Simulation summary

compound & system & method & remark & lower end of the estimated range of log10 of the Cu(111) versus hydroxylated Si3N4 uptake-rate ratio at 150 °C & lower end of the estimated range of log10 of the Cu(111) versus hydroxylated Si3N4 uptake-rate ratio at 250 °C & lower end of the estimated range of log10 of the Cu(111) versus hydroxylated Si3N4 uptake-rate ratio at 350 °C & upper-bound log₁₀ uptake-rate ratio, Cu(111)/hydroxylated Si3N4, at 150 °C & upper-bound log₁₀ uptake-rate ratio, Cu(111)/hydroxylated Si3N4, at 250 °C & upper-bound log₁₀ uptake-rate ratio, Cu(111)/hydroxylated Si3N4, at 350 °C \\
\hline
clean Cu(111) vs. β-Si3N4(0001) bearing 6.0 OH/nm² and 6.0 NH/nm² & initial uptake of HfCl4 after the inhibitor pyridine (100 Pa; a full layer wherever it stays), 10 Pa precursor partial pressure & transition-state theory on optB88-vdW//r2SCAN+rVV10 (no better than guessing on published processes) & r2SCAN+rVV10 missed its lab check on sticking probabilities; first steps on ideal surfaces, not a film's selectivity; the limits are for a further step that takes 1 s or no time; the slab has a lower form; this approach missed its lab check on selectivity; uptake on Cu(111) is rough; uptake on hydroxylated Si3N4 may be too low & -8.1 & -9.6 & -4.6 & 6.5 & 6.2 & 6.0 \\